First-principles data

compound & system & theory & remark & C_Q(⁷¹Ga) [MHz] \\
\hline
amorphous InGaZnO$_4$ quenched at 3 K/ps & Ga atom (bonded to 4 O; 1.95 Å from the defect) at an O vacancy (charge +2; the missing O was bonded to 2 Ga and 1 Zn; nearest metals Ga at 1.9 Å, Ga at 2.0 Å, Zn at 2.7 Å, Zn at 2.8 Å and Zn at 3.2 Å) & HSE06 on r2SCAN geometries & such values missed their lab check; a learned potential made the glass & 17.5 \\